Simulation summary

formula & system & theory & remark & result \\
\hline
C2 on the Co/Si-terminated (100) surface of CoSi & - & RPBE//rev-vdW-DF2 & the same calculation in rev-vdW-DF2 missed its lab check & formation energy (against CH4(g) and H2(g)) 4.53 eV \\
SiHI adsorbed on Co/Si-terminated CoSi2(110) & - & RPBE//rev-vdW-DF2 & the same calculation in rev-vdW-DF2 missed its lab check & formation energy (against SiH4(g), HI(g) and H2(g)) -0.91 eV \\
interstitial O$_{2}$ molecule in 2:3:1 amorphous In-Ga-Zn oxide (ratio In:Ga:Zn) & for E$_{F}$ at the CB minimum and a reservoir of O$_{2}$ gas, at the edge of a void where it settles at charge 0 as triplet O$_{2}$ with a 2.53 Å O–In bond, the remaining O having zero metal coordination & HISS & a learned potential made the glass; not checked against measurements, and a related check on crystals missed; without dispersion; one site in one model & formation energy (charge 0) 0.91 eV; formation energy (charge -1) -0.54 eV; formation energy (charge -2) -1.43 eV \\
absorbed moisture (a single H2O, molecular or as two -OH groups) in amorphous indium-gallium-zinc oxide with a metal atom ratio of 1:4:1 & at a site beside a void where it rests at charge 0 as a whole molecule, with O bonded to In at 2.31 Å, Fermi level at the conduction band minimum, against water vapour & DD-PBE0 & a learned potential made the glass; not checked against measurements, and a related check on crystals missed; without dispersion; one site in one model & formation energy (charge 0) -0.04 eV \\